Compound	System	Method	Remark	Result
Al(CH3CH(CH2)CH3)2Cl surface species on the (Al,Ni)-terminated NiAl(110) facet	-	rev-vdW-DF2	-	shortest bond from adsorbate Al to surface Ni 2.52 Å; shortest bond from adsorbate Al to surface Al 3.16 Å; shortest bond from adsorbate Cl to surface Al 2.37 Å; Al-C bond length within the adsorbate 2.00 Å; longest C-C bond length within the adsorbate 1.54 Å; Al-Cl bond length within the adsorbate 2.38 Å
surface-bound AlH(MeNC(Me)NMe) on Ni(111)	Me-amd: N,N'-dimethylacetamidinate	rev-vdW-DF2	some starts fell apart, so it may be short-lived	shortest bond from adsorbate Al to surface Ni 2.34 Å; shortest bond from adsorbate N to surface Ni 1.97 Å; shortest bond from adsorbate C to surface Ni 2.03 Å; Al-N bond length within the adsorbate 1.97 Å; longest C-N bond length within the adsorbate 1.46 Å; Al-C bond length within the adsorbate 2.51 Å